- Sn<sub>2</sub>Ru [I4/mcm], manganese replacing ruthenium, 1/8 substitution: r2SCAN+rVV10 substitution energy -0.17 eV
- L21 Co<sub>2</sub>FeGe, lead replacing iron, 1/8 substitution: PET-OMat-S (machine-learned potential) substitution energy 2.98 eV
- Hf3Ge2 [P4/mbm], Au substituting for Hf (6-fold site), 1 in 18: DFT (r2SCAN) substitution energy 2.65 eV
- Zr<sub>3</sub>HfS<sub>4</sub>Se<sub>4</sub> [P3], phosphorus replacing sulfur (next to 1 Hf and 2 Zr), 1/12 substitution: rVV10 (remark: doubtful) substitution energy 2.36 eV